Computed values

Sc3RuPt2Ga3 (P-62m)
functional: DFT (r2SCAN)
superconducting gap parameter Δ: 0.14 meV
relative spread of the superconducting gap: 40 %
London magnetic penetration depth: 76 nm
coherence length ξ: 340 nm
electronic specific heat coefficient γ including electron-phonon enhancement: 17 mJ/(K² mol of formula units)
D(EF) including both spins: 0.55 per eV per atom

Ag2CdSnS4 (I-42m)
functional: r2SCAN+rVV10
Ag phonon band center: 68 1/cm
Cd phonon band center: 94 1/cm
Sn phonon band center: 142 1/cm
S phonon band center: 248 1/cm

tetragonal intermetallic Ti3Ni4Bi4 (I-42m, no. 121)
functional: DFT (r2SCAN)
square root of the c-axis mean-square displacement (MSD) of Ti at 298 K: 0.074 Å
u_rms of Ti perpendicular to c at 298 K: 0.073 Å
square root of the c-axis mean-square displacement (MSD) of Ni at 298 K: 0.077 Å
u_rms of Ni perpendicular to c at 298 K: 0.076 Å
square root of the c-axis mean-square displacement (MSD) of Bi at 298 K: 0.075 Å
u_rms of Bi perpendicular to c at 298 K: 0.074 Å

tetragonal barium strontium iron oxide (BaSr2Fe2O6) (I4/mmm, no. 139), at 600 K
functional: r2SCAN+U
phonon frequency below which 50% of the heat is carried for a grain size of 100 nm: 78 1/cm
phonon frequency below which 90% of the heat is carried for a grain size of 100 nm: 371 1/cm